Computed values

HSE06 ΔSCF on r2SCAN geometries gives a Ga atom (neighbours O at 1.92, 2.00, 2.02 and 2.04 Å; H at 1.60 Å; nearest metal Ga at 2.91 Å; 1.6 Å from the defect) at an O vacancy holding one H (charge +1; as H on metal; the missing O was bonded to 1 In and 2 Ga; nearest metals Ga at 2.1 Å, In at 2.5 Å, Ga at 2.6 Å, Ga at 3.2 Å and Ga at 3.4 Å) in amorphous 1:4:1 indium-gallium-zinc oxide (remark: not checked against measurements; a learned potential made the glass; without the cell's charged background, about 0.2 eV higher per unit of positive charge) a Ga 2p XPS binding energy shift vs. the mean over Ga atoms in the defect-free film of -0.11 eV.
HSE06 ΔSCF on r2SCAN geometries gives a Ga atom (neighbours O at 1.83, 1.86 and 1.91 Å; H at 1.53 Å; nearest metal In at 3.01 Å; 1.53 Å from the defect) at an O vacancy holding two H (charge 0; as two H on metals; the missing O was bonded to 2 In and 2 Ga; nearest metals In at 1.9 Å, Ga at 2.1 Å, In at 2.1 Å, Ga at 2.9 Å and Ga at 3.4 Å) in a-InGaO (In:Ga = 2:1) (remark: not checked against measurements; a learned potential made the glass; includes a lasting rearrangement of the glass) a Ga 2p XPS binding energy shift vs. the mean over Ga atoms in the defect-free film of -0.42 eV.
r2SCAN ΔSCF on HSE06 geometries gives a Ga atom (bonded to 4 O at 1.91 to 2.08 Å and 1 N at 2.04 Å; bonded to the added N; 1.0 Å into the amorphous In3GaZn2O8 from the interface) at an O vacancy with added N (charge +1; 0.1 Å into the amorphous In3GaZn2O8 from the interface) in a stack of a-Al2O3/a-In3GaZn2O8 stack (remark: atoms' shifts narrowly missed their lab check; one small model of the interface) a defect-induced shift in the Ga 2p binding energy of the same atom of 0.17 eV.
HSE06 ΔSCF predicts that a Ga atom (bonded to 3 O at 1.85 to 1.97 Å and 1 Zn at 2.48 Å; 1.4 Å from the defect's centre; 1.1 Å into the amorphous In3GaZn2O8 from the interface) at an O vacancy (charge 0; 0.5 Å into the amorphous In3GaZn2O8 from the interface) in a stack of a-HfO2/a-In3GaZn2O8 stack (remark: atoms' shifts narrowly missed their lab check; one small model of the interface) has a defect-induced shift in the Ga 2p binding energy of the same atom of -0.29 eV.
LAK ΔSCF on r2SCAN geometries predicts that a Ga atom (with a share of the trapped electrons; neighbours O at 1.91, 1.95 and 1.97 Å; nearest metal Ga at 2.50 Å; 1.67 Å from the defect) at an O vacancy holding one H (charge -1; as H on metal; the missing O was bonded to 3 Ga; nearest metals Ga at 1.7 Å, Ga at 1.9 Å, Ga at 2.1 Å, Ga at 3.1 Å and Ga at 3.3 Å) in non-crystalline Ga2O3 (remark: not checked against measurements; a learned potential made the glass; metals trap two of the electrons; includes a lasting rearrangement of the glass; without the cell's charged background, about 0.2 eV higher per unit of positive charge) has a Ga 2p XPS binding energy shift vs. the mean over Ga atoms in the defect-free film of -0.13 eV.
HSE06 ΔSCF gives a Ga atom (bonded to 1 O at 1.93 Å and 3 N at 1.94 to 1.95 Å; bonded to the added O; 1.6 Å into the Al0.25Ga0.75N from the interface at the N face (000-1) of Al0.25Ga0.75N) at an N dangling bond (backed by three Ga) with O in place of the N (charge 0; 1.2 Å into the Al0.25Ga0.75N from the interface at the N face (000-1) of Al0.25Ga0.75N) in a stack of Al2O3/Al0.25Ga0.75N(0001) interface (remark: atoms' shifts narrowly missed their lab check; one small model of the interface; the glass has partly ordered) an EB(Ga 2p) − ⟨EB⟩(Ga 2p inside defect-free Al0.25Ga0.75N) of 0.37 eV.
LAK ΔSCF on r2SCAN geometries predicts that a Ga atom (with a share of the trapped electrons; neighbours O at 1.87, 1.89 and 1.95 Å; nearest metal Ga at 2.39 Å; 4.68 Å from the defect) at interstitial H (charge -1; as a hydroxyl; nearest metals Ga at 2.4 Å, Zn at 2.5 Å, Zn at 2.5 Å, Ga at 2.6 Å and Ga at 2.7 Å) in a-GaZnO (Ga:Zn = 5:1) (remark: not checked against measurements; a learned potential made the glass; metals trap two of the electrons; includes a lasting rearrangement of the glass; without the cell's charged background, about 0.2 eV higher per unit of positive charge) has a Ga 2p XPS binding energy shift vs. the mean over Ga atoms in the defect-free film of -0.28 eV.
HSE06 ΔSCF on r2SCAN geometries predicts that a metal with a share of the trapped electrons at an O vacancy holding one H (charge -1; with two electrons trapped on metals) in a-GaZnO (Ga:Zn = 2:1) (remark: not checked against measurements; a learned potential made the glass; without the cell's charged background, about 0.2 eV higher per unit of positive charge; some sites may ionize in a larger cell; some sites include a lasting rearrangement of the glass) has a mean Ga 2p core-level binding-energy shift over 40 Ga sites (relative to the Ga mean in the defect-free film) of -0.63 eV, a ΔEB(Ga 2p) relative to the Ga average in the defect-free film (minimum of 40 Ga sites) of -1.19 eV, an Eb(Ga 2p, highest of 40 Ga sites) − Eb(Ga 2p, defect-free film mean) of -0.19 eV, a mean Ga 2p binding-energy shift of the 3 sites coordinated by 2 O and 1 H, referenced to the mean for Ga in the defect-free film of -0.38 eV, a mean Ga 2p core-level binding-energy shift over the 32 sites bonded to 3 O (relative to the Ga mean in the defect-free film) of -0.66 eV and a mean Ga 2p binding-energy shift of the 3 sites coordinated by 3 O and 1 H, referenced to the mean for Ga in the defect-free film of -0.44 eV.
r2SCAN ΔSCF predicts that a Ga atom (neighbours O at 1.82, 1.84 and 1.88 Å; H at 1.56 Å; nearest metal Ga at 2.98 Å; 1.56 Å from the defect) at an O vacancy holding one H (charge -1; as H on metal; the missing O was bonded to 2 In and 1 Ga; nearest metals Ga at 1.9 Å, In at 2.3 Å, In at 2.5 Å, In at 3.6 Å and Ga at 3.7 Å) in amorphous In-Ga oxide (In:Ga = 1:1) (remark: not checked against measurements; a learned potential made the glass; it may ionize in a larger cell; metals trap two of the electrons, and in HSE06 such forms are almost never as stable as charge +1; without the cell's charged background, about 0.2 eV higher per unit of positive charge) has a Ga 2p XPS binding energy shift vs. the mean over Ga atoms in the defect-free film of -0.18 eV.
HSE06 ΔSCF on r2SCAN geometries gives a Ga atom (neighbours O at 1.82, 1.82, 1.86 and 1.90 Å; nearest metal Ga at 3.17 Å) in a-InGaO (In:Ga = 3:1) (defect-free, quenched sample 7) (remark: not checked against measurements; a learned potential made the glass) a Ga 2p XPS binding energy shift vs. the mean over Ga atoms in the defect-free film of -0.38 eV.
PBEsol ΔSCF on HSE06 geometries predicts that a Ga atom (bonded to 3 N at 1.86 to 1.87 Å; 2.4 Å from the defect's centre; 3.4 Å into the GaN from the interface at the Ga face (0001) of GaN) at an N vacancy (charge +3; 4.2 Å into the GaN from the interface at the Ga face (0001) of GaN) in a stack of pseudomorphic Al0.25Ga0.75N on GaN(0001) (remark: atoms' shifts narrowly missed their lab check; one small model of the interface; the alloy is an ordered stand-in; a final state kept from drawing electrons into an empty level) has an EB(Ga 2p) − ⟨EB⟩(Ga 2p inside defect-free GaN) of 1.72 eV, an initial-state (IS) core-level shift ΔEIS of Ga 2p, with the mean binding energy inside the defect-free GaN taken as zero of 1.95 eV and a Ga 2p core-level shift due to final-state screening, measured from the interior average of the GaN with the defect absent of -0.23 eV.
LAK ΔSCF on r2SCAN geometries predicts that a Ga atom (neighbours O at 1.82, 1.87, 2.04 and 2.12 Å; H at 1.69 Å; nearest metal Zn at 2.72 Å; 1.67 Å from the defect) at an O vacancy holding one H (charge +1; as H on metal; the missing O was bonded to 2 In and 1 Ga; nearest metals Ga at 1.7 Å, In at 2.2 Å, In at 2.3 Å, Ga at 3.0 Å and Zn at 3.1 Å) in amorphous InGaZnO4 of low density (4.75 g/cm³) (remark: not checked against measurements; a learned potential made the glass; without the cell's charged background, about 0.2 eV higher per unit of positive charge) has a Ga 2p XPS binding energy shift vs. the mean over Ga atoms in the defect-free film of -0.04 eV.
HSE06 ΔSCF on r2SCAN geometries predicts that a Ga atom (neighbours O at 1.85, 1.87, 1.87 and 1.90 Å; nearest metal Ga at 3.09 Å; 2.34 Å from the defect) at an O vacancy (charge +2; the missing O was bonded to 1 In and 2 Ga; nearest metals Ga at 2.0 Å, Ga at 2.3 Å, In at 2.5 Å, Ga at 2.9 Å and Ga at 3.1 Å) in amorphous In-Ga oxide (In:Ga = 1:2) (remark: not checked against measurements; a learned potential made the glass; without the cell's charged background, about 0.2 eV higher per unit of positive charge) has a Ga 2p XPS binding energy shift vs. the mean over Ga atoms in the defect-free film of 0.58 eV.
HSE06 ΔSCF on r2SCAN geometries predicts that a Ga atom (with a share of the trapped electrons; neighbours O at 1.89, 1.91 and 2.03 Å; nearest metal Ga at 2.44 Å; 2.77 Å from the defect) at interstitial H (charge -1; as a hydroxyl; nearest metals Ga at 2.2 Å, In at 2.6 Å, Ga at 2.8 Å, Ga at 2.8 Å and Ga at 3.1 Å) in a-InGaO (In:Ga = 1:5) (remark: not checked against measurements; a learned potential made the glass; metals trap two of the electrons, and in HSE06 such forms are almost never as stable as charge +1; includes a lasting rearrangement of the glass; without the cell's charged background, about 0.2 eV higher per unit of positive charge) has a Ga 2p XPS binding energy shift vs. the mean over Ga atoms in the defect-free film of -0.48 eV.
HSE06 ΔSCF on r2SCAN geometries gives As on the Ga site in cubic GaP (charge +2, atom: Ga with 4 P at 2.34 to 2.42 Å, 3.9 Å from the defect) (remark: such values missed their lab check, which had only other elements; metastable, as the same atoms form a lower defect; one k-point can split like atoms by about 0.3 eV) a Ga 2p XPS chemical shift relative to the defect-free host of 0.66 eV.
HSE06 ΔSCF on r2SCAN geometries gives a Ga atom (neighbours O at 1.85, 1.92, 1.94 and 2.00 Å; H at 1.70 Å; nearest metal Ga at 2.90 Å; 1.7 Å from the defect) at interstitial H (charge -1; as H on metal; nearest metals Ga at 1.7 Å, Zn at 1.8 Å, Ga at 2.7 Å, Ga at 3.1 Å and In at 3.2 Å) in amorphous In-Ga-Zn oxide (In:Ga:Zn = 2:3:1) (remark: not checked against measurements; a learned potential made the glass; usually not the lowest form at this charge; without the cell's charged background, about 0.2 eV higher per unit of positive charge) a Ga 2p XPS binding energy shift vs. the mean over Ga atoms in the defect-free film of -0.11 eV.